Calculated properties

## Cu7InAl6O14 (P6_3/m, No. 176), (10-10) surface plane
r2SCAN meta-GGA results
surface energy γ: 1.2 J/m^2

## LuBiO4 (P4/nbm, No. 125)
HSE06+D3 results
formation energy per atom: -2.1 eV atom⁻¹

## WCo5 (P6_3/mmc, No. 194), (10-11) surface plane
r2SCAN meta-GGA results
surface energy γ: 2.7 J/m^2

## germanium(IV) nitride (P-6, No. 174)
r2SCAN meta-GGA results
mass density: 4.94 g/cc
energy relative to the most stable decomposition products: 126 meV/atom
cohesive energy (E_coh): 4.44 eV atom⁻¹
lab value: Ge3N4 (rhombohedral, R-3): density 5.25 g/cm³ (pycnometry)

## Cr5C4 (I4/m)
r2SCAN meta-GGA results
magnetic moment: 0.4 μ_B/atom

## MgGa2Al2O7 (P2_1/m, No. 11)
r2SCAN meta-GGA results
mass density: 4.53 g/cc
energy relative to the most stable decomposition products: 90 meV/atom
cohesive energy (E_coh): 5.56 eV atom⁻¹

## KNa2LaPd6B2 (R-3m, No. 166)
r2SCAN meta-GGA results
elongation of the equilibrium morphology: 1
flatness of the Wulff polyhedron: 3.28
fractional area of the dominant set of symmetry-equivalent faces on the Wulff polyhedron: 62 %
average surface energy of the equilibrium crystal shape: 0.38 J/m^2
E_f of a 5 nm nanoparticle: -0.258 eV atom⁻¹
Wadell sphericity of the Wulff polyhedron: 0.70

## Be6BPO4N4 (Pnma, No. 62)
r2SCAN+rVV10 results
formation energy per atom: -2.1 eV atom⁻¹

## Na2Pb2TeSe2 (R-3m, No. 166)
r2SCAN meta-GGA results
hydrogenic donor binding energy: 1.0 meV
orbit radius of a donor electron in the hydrogenic model: 101.8 Å
total (electronic + ionic) dielectric constant ε0 for screening of a point charge: 76.4

## Nb10ZnAl4 (P4_2/mnm, No. 136)
r2SCAN meta-GGA results
average vacancy-set energy: 2.95 eV

## NiVTcO7 (R-3, No. 148)
r2SCAN+U+rVV10 results
rigidity modulus: 40 GPa
Young's modulus: 96 GPa

## La2NiBi (Pnma), (101) surface
r2SCAN meta-GGA results
molecular CH4 adsorption energy (DFT, r2SCAN): -0.15 eV

## sodium hyperoxide (Cmcm, No. 63)
r2SCAN meta-GGA results
formation energy per atom: -0.9 eV atom⁻¹
lab value: NaO2 (Fm-3m): formation enthalpy -260.2 kJ/mol (298 K)

## cubic indium(III) nitride
r2SCAN meta-GGA results
formation energy per atom: -0.1 eV atom⁻¹
lab value: InN (P63mc): formation enthalpy -4.8 kcal/mol (298 K)

## Sb3Te2S2 (C2/m, No. 12)
r2SCAN+rVV10 results
formation energy per atom: -0.1 eV atom⁻¹

## La11TcTe12S6 (Cm)
r2SCANh results
mass density: 5.65 g/cc
energy relative to the most stable decomposition products: 102 meV/atom

## cadmium germanium nitride (Pna2_1, No. 33)
HSE06 hybrid DFT results
computed E_gap: 2.3 eV

## RbAgMgSnO4 (P2_1/c, No. 14), (11-1) surface plane
r2SCAN meta-GGA results
surface energy γ: 0.7 J/m^2

## BaCuScTe2S (Cmcm, No. 63)
HSE06+D3 results
magnetic moment: 0.0 μ_B/atom

## Ga31SbAs8P24 (R3m, No. 160)
r2SCANh results
mass density: 4.49 g/cc
energy relative to the most stable decomposition products: 42 meV/atom

## HoWO4Cl (P4/nmm, No. 129), (001) surface plane
r2SCAN meta-GGA results
remark: 4f levels left out
ionization energy: 8.4 eV

## PbNi37O38 (R-3)
r2SCAN+U results
rigidity modulus: 102 GPa
Young's modulus: 263 GPa

## Co6GeSi (P4/mmm)
r2SCAN meta-GGA results
magnetic moment: 1.1 μ_B/atom

## Ta29AsN50 (Cm), (010) surface
r2SCAN meta-GGA results
surface energy γ: 1.4 J/m^2

## rubidium bromide (Cmcm, No. 63)
r2SCAN+rVV10 results
formation energy per atom: -2.0 eV atom⁻¹
lab value: RbBr (NaCl type, Fm-3m): formation enthalpy -395 kJ/mol

## magnesium tin nitride (I4_1/amd, No. 141)
r2SCAN+rVV10 results
magnetic moment: 0.0 μ_B/atom

## orthorhombic cesium tin tribromide
r2SCAN+rVV10 results
formation energy per atom: -1.4 eV atom⁻¹

## Al13TiO7N9 (Pm, No. 6)
HSE06 hybrid DFT results
computed minimum direct band gap: 1.21 eV

## NaAlTe2 (I-42d)
HSE06 hybrid DFT results
computed E_gap: 3.1 eV

## V2Tc (P-3m1, No. 164)
r2SCAN meta-GGA results
mass density: 8.25 g/cc
energy relative to the most stable decomposition products: 25 meV/atom
cohesive energy (E_coh): 5.57 eV atom⁻¹
electronic density of states at the Fermi level N(EF): 0.52 per eV per atom

## LiCa9PbCuNi4Si8O32 (P1, No. 1)
r2SCAN meta-GGA results
atomic volume: 13 Å³ per atom

## Zr2Al5Ge (Cmmm)
r2SCAN meta-GGA results
atomic volume: 17 Å³ per atom